[HSE06 on r2SCAN geometries] amorphous indium gallium zinc oxide with an atomic ratio of In:Ga:Zn = 2:1:3, O atom (bonded to 2 In, 1 Ga and 1 Zn at 1.87 to 2.39 Å), quenched sample no. 3, free of defects (remark: such values missed their lab check; a learned potential made the glass): quadrupole coupling C_Q of ¹⁷O = 2.90 MHz
[DFT-r2SCAN] amorphous In-Ga oxide (In:Ga = 1:2), O atom (bonded to 1 In and 2 Ga; 2.32 Å from the defect) at interstitial H (charge -1; as a hydroxyl; nearest metals Ga at 2.4 Å, Ga at 2.6 Å, In at 2.6 Å, Ga at 2.7 Å and In at 3.0 Å) (remark: such values missed their lab check; a learned potential made the glass; metals trap two of the electrons, and in HSE06 such forms are almost never as stable as charge +1): quadrupole coupling C_Q of ¹⁷O = 5.10 MHz, field-gradient asymmetry η = 0.61
[DFT-r2SCAN] amorphous In-Ga oxide (In:Ga = 3:1), O atom (bonded to 1 In and 2 Ga; 3.09 Å from the defect) at an O vacancy holding one H (charge -1; as H on metal; the missing O was bonded to 4 In; nearest metals In at 1.7 Å, In at 2.3 Å, In at 2.4 Å, In at 2.7 Å and In at 3.2 Å) (remark: such values missed their lab check; a learned potential made the glass; it may ionize in a larger cell; metals trap two of the electrons, and in HSE06 such forms are almost never as stable as charge +1): quadrupole coupling C_Q of ¹⁷O = 5.05 MHz, field-gradient asymmetry η = 0.20
[HSE06 on r2SCAN geometries] amorphous indium gallium zinc oxide with an atomic ratio of In:Ga:Zn = 1:3:2, O atom (bonded to 2 In and 1 Ga; 3.96 Å from the defect) at interstitial H (charge -1; as a hydroxyl; nearest metals Zn at 2.4 Å, Zn at 2.4 Å, Zn at 2.4 Å, Ga at 2.6 Å and In at 2.7 Å) (remark: such values missed their lab check; a learned potential made the glass; metals trap two of the electrons, and in HSE06 such forms are almost never as stable as charge +1; includes a lasting rearrangement of the glass): quadrupole coupling C_Q of ¹⁷O = 4.17 MHz
[LAK on r2SCAN geometries] amorphous In-Ga oxide (In:Ga = 1:5), O atom (bonded to 1 In and 2 Ga; 3.31 Å from the defect) at interstitial H (charge -1; as a hydroxyl; nearest metals Ga at 2.5 Å, Ga at 2.5 Å, Ga at 2.6 Å, Ga at 2.6 Å and Ga at 2.9 Å) (remark: such values missed their lab check; a learned potential made the glass; metals trap two of the electrons, and in HSE06 such forms are almost never as stable as charge +1; includes a lasting rearrangement of the glass): quadrupole coupling C_Q of ¹⁷O = 4.75 MHz
[DFT-r2SCAN] amorphous In-Ga-O with In:Ga = 2:1, O atom (bonded to 2 In and 1 Ga; to 3 In and 1 Ga without the defect; 3.79 Å from the defect) at an O vacancy holding one H (charge +1; as H on metal; the missing O was bonded to 4 In; nearest metals In at 2.0 Å, In at 2.3 Å, In at 2.4 Å, In at 2.5 Å and In at 3.3 Å) (remark: such values missed their lab check; a learned potential made the glass; includes a lasting rearrangement of the glass): quadrupole coupling C_Q of ¹⁷O = 5.27 MHz, field-gradient asymmetry η = 0.18
[LAK on r2SCAN geometries] amorphous Ga-Zn-O with Ga:Zn = 1:2, O atom (of a hydroxyl; neighbours Zn at 2.06 Å (which has 4 O), Zn at 2.08 Å (4 O), Zn at 2.08 Å (4 O); H at 0.968 Å; 0.97 Å from the defect) at interstitial H (charge -1; as a hydroxyl; nearest metals Zn at 2.4 Å, Zn at 2.6 Å, Zn at 2.6 Å, Zn at 2.6 Å and Zn at 2.7 Å) (remark: such values missed their lab check; a learned potential made the glass; metals trap two of the electrons, and in HSE06 such forms are almost never as stable as charge +1; includes a lasting rearrangement of the glass): quadrupole coupling C_Q of ¹⁷O = -7.01 MHz, field-gradient asymmetry η = 0.47
[HSE06 on r2SCAN geometries] amorphous In-Zn-O with In:Zn = 1:5, O atom (bonded to 4 Zn; 2.93 Å from the defect) at an O vacancy (charge 0; the missing O was bonded to 4 Zn; nearest metals Zn at 1.6 Å, Zn at 1.7 Å, Zn at 1.8 Å, Zn at 2.5 Å and In at 3.0 Å) (remark: such values missed their lab check; a learned potential made the glass; it may ionize in a larger cell): quadrupole coupling C_Q of ¹⁷O = 1.18 MHz
[LAK on r2SCAN geometries] amorphous In-Ga-Zn oxide (In:Ga:Zn = 1:4:1), O atom (bonded to 1 In, 1 Ga and 1 Zn; to 1 In, 2 Ga and 1 Zn without the defect; 3.85 Å from the defect) at interstitial H (charge -1; as a hydroxyl; nearest metals Ga at 2.5 Å, In at 2.7 Å, In at 2.8 Å, In at 3.2 Å and Ga at 3.2 Å) (remark: such values missed their lab check; a learned potential made the glass; metals trap two of the electrons, and in HSE06 such forms are almost never as stable as charge +1; the sign means little, as η is near 1): quadrupole coupling C_Q of ¹⁷O = 4.50 MHz
[HSE06 on r2SCAN geometries] amorphous indium gallium zinc oxide with an atomic ratio of In:Ga:Zn = 10:1:1, O atom (bonded to 2 In and 1 Zn; to 3 In and 1 Zn without the defect; 3.85 Å from the defect) at an O vacancy (charge 0; the missing O was bonded to 3 In; nearest metals In at 2.1 Å, In at 2.2 Å, In at 2.8 Å, In at 3.6 Å and In at 3.6 Å) (remark: such values missed their lab check; a learned potential made the glass; it may ionize in a larger cell; includes a lasting rearrangement of the glass): quadrupole coupling C_Q of ¹⁷O = 4.43 MHz
[HSE06 on r2SCAN geometries] amorphous Ga-Zn-O with Ga:Zn = 1:1, O atom (bonded to 3 Ga; 2.88 Å from the defect) at an O vacancy (charge 0; the missing O was bonded to 1 Ga and 2 Zn; nearest metals Ga at 1.4 Å, Zn at 1.5 Å, Zn at 1.8 Å, Ga at 3.3 Å and Ga at 3.4 Å) (remark: such values missed their lab check; a learned potential made the glass): quadrupole coupling C_Q of ¹⁷O = 5.63 MHz
[HSE06 on r2SCAN geometries] amorphous indium gallium zinc oxide with an atomic ratio of In:Ga:Zn = 3:2:1, O atom (bonded to 1 In and 2 Zn at 1.89 to 2.06 Å), quenched sample no. 3, free of defects (remark: such values missed their lab check; a learned potential made the glass): quadrupole coupling C_Q of ¹⁷O = 6.48 MHz
[LAK on r2SCAN geometries] amorphous indium gallium zinc oxide with an atomic ratio of In:Ga:Zn = 4:1:1, O atom (bonded to 3 In and 1 Zn; 2.53 Å from the defect) at an O vacancy (charge +2; the missing O was bonded to 4 In; nearest metals In at 2.2 Å, In at 2.5 Å, In at 2.5 Å, In at 2.6 Å and In at 3.1 Å) (remark: such values missed their lab check; a learned potential made the glass): quadrupole coupling C_Q of ¹⁷O = -3.34 MHz
[LAK on r2SCAN geometries] amorphous Ga-Zn oxide (Ga:Zn = 2:1), O atom (bonded to 2 Ga and 2 Zn; 3.71 Å from the defect) at interstitial H (charge +1; as a hydroxyl; nearest metals Zn at 2.3 Å, Ga at 2.4 Å, Zn at 2.5 Å, Ga at 2.7 Å and Ga at 3.2 Å) (remark: such values missed their lab check; a learned potential made the glass; includes a lasting rearrangement of the glass): quadrupole coupling C_Q of ¹⁷O = 2.89 MHz
[DFT-r2SCAN] amorphous In-Zn-O with In:Zn = 5:1, O atom (bonded to 3 In and 1 Zn at 1.98 to 2.23 Å), quenched sample no. 4, free of defects (remark: such values missed their lab check; a learned potential made the glass): quadrupole coupling C_Q of ¹⁷O = -2.13 MHz, field-gradient asymmetry η = 0.70
[HSE06 on r2SCAN geometries] amorphous indium gallium zinc oxide with an atomic ratio of In:Ga:Zn = 1:1:2, O atom (bonded to 1 Ga and 3 Zn; 3.10 Å from the defect) at interstitial H (charge -1; as a hydroxyl; nearest metals Zn at 2.5 Å, Zn at 2.5 Å, Zn at 2.7 Å, Ga at 2.8 Å and In at 3.1 Å) (remark: such values missed their lab check; a learned potential made the glass; it may ionize in a larger cell; metals trap two of the electrons, and in HSE06 such forms are almost never as stable as charge +1; includes a lasting rearrangement of the glass): quadrupole coupling C_Q of ¹⁷O = -3.54 MHz
[DFT-r2SCAN] amorphous In-Ga-O with In:Ga = 1:1, O atom (bonded to 1 In and 2 Ga; 1.96 Å from the defect) at interstitial H (charge +1; as a hydroxyl; nearest metals In at 2.5 Å, In at 2.6 Å, In at 2.7 Å, Ga at 2.8 Å and Ga at 2.8 Å) (remark: such values missed their lab check; a learned potential made the glass; includes a lasting rearrangement of the glass): quadrupole coupling C_Q of ¹⁷O = 4.39 MHz, field-gradient asymmetry η = 0.52
[HSE06 on r2SCAN geometries] amorphous indium gallium zinc oxide with an atomic ratio of In:Ga:Zn = 3:1:1, O atom (bonded to 1 In and 3 Zn at 2.01 to 2.13 Å), quenched sample no. 8, free of defects (remark: such values missed their lab check; a learned potential made the glass): quadrupole coupling C_Q of ¹⁷O = 3.85 MHz
[LAK on r2SCAN geometries] amorphous In-Ga-Zn oxide (In:Ga:Zn = 2:1:1), O atom (bonded to 3 In and 1 Ga; 3.56 Å from the defect) at an O vacancy with one H 2.6 Å away (charge -1; as H on metal; the missing O was bonded to 2 In and 2 Zn; the metals nearest to the vacant site are Zn at 1.6 Å, In at 1.9 Å, In at 2.1 Å, Zn at 2.5 Å and Zn at 3.5 Å) (remark: such values missed their lab check; a learned potential made the glass; metals trap two of the electrons, and in HSE06 such forms are almost never as stable as charge +1): quadrupole coupling C_Q of ¹⁷O = 3.10 MHz
[LAK on r2SCAN geometries] amorphous indium gallium zinc oxide with an atomic ratio of In:Ga:Zn = 2:3:1, O atom (bonded to 2 In, 1 Ga and 1 Zn; 3.31 Å from the defect) at interstitial H (charge +1; as a hydroxyl; nearest metals Ga at 2.4 Å, Ga at 2.7 Å, Ga at 2.7 Å, Ga at 3.4 Å and In at 3.5 Å) (remark: such values missed their lab check; a learned potential made the glass): quadrupole coupling C_Q of ¹⁷O = -3.50 MHz
[DFT-r2SCAN] amorphous In-Ga-Zn oxide (In:Ga:Zn = 1:3:6), O atom (bonded to 2 Ga and 2 Zn; 3.50 Å from the defect) at an O vacancy with one H 2.9 Å away (charge -1; as H on metal; the missing O was bonded to 1 Ga and 3 Zn; the metals nearest to the vacant site are Zn at 1.7 Å, Ga at 1.7 Å, Zn at 1.7 Å, Zn at 2.6 Å and Zn at 2.9 Å) (remark: such values missed their lab check; a learned potential made the glass; metals trap two of the electrons, and in HSE06 such forms are almost never as stable as charge +1): quadrupole coupling C_Q of ¹⁷O = 1.84 MHz, field-gradient asymmetry η = 0.28
[HSE06 on r2SCAN geometries] a-InGaZnO₄ model prepared by cooling at 3 K/ps, O atom (bonded to 2 Ga and 2 Zn; 3.10 Å from the defect) at an O vacancy (charge 0; the missing O was bonded to 2 In and 1 Ga; nearest metals In at 1.4 Å, In at 2.3 Å, Ga at 2.4 Å, In at 3.1 Å and Zn at 3.2 Å) (remark: such values missed their lab check; a learned potential made the glass): quadrupole coupling C_Q of ¹⁷O = 2.67 MHz
[DFT-r2SCAN] amorphous Ga-Zn-O with Ga:Zn = 5:1, O atom (bonded to 3 Ga and 1 Zn; 2.41 Å from the defect) at an O vacancy holding two H (charge 0; as two H on metals; the missing O was bonded to 3 Ga; nearest metals Ga at 1.9 Å, Ga at 2.1 Å, Ga at 2.6 Å, Ga at 3.0 Å and Ga at 3.4 Å) (remark: such values missed their lab check; a learned potential made the glass): quadrupole coupling C_Q of ¹⁷O = 4.46 MHz, field-gradient asymmetry η = 0.37
[HSE06 on r2SCAN geometries] amorphous In-Zn-O with In:Zn = 1:1, O atom (bonded to 2 In and 2 Zn; 3.33 Å from the defect) at an O vacancy (charge +2; the missing O was bonded to 2 In and 2 Zn; nearest metals Zn at 2.4 Å, In at 2.5 Å, Zn at 2.7 Å, In at 2.8 Å and Zn at 2.9 Å) (remark: such values missed their lab check; a learned potential made the glass): quadrupole coupling C_Q of ¹⁷O = -2.76 MHz